We ran r2SCAN+rVV10 on the etch step (*Ge)GeF3 → *GeF + GeF2(g) (GeF2 leaving; once the site has reacted with 2 HF) on Ge(110), with one H on each top Ge atom (1.36 nm² cell) (remark: may include the relief of strain in an etched pit) and found that its bond length d_Ge–F in the product for the bond formed in the reaction is 1.78 Å.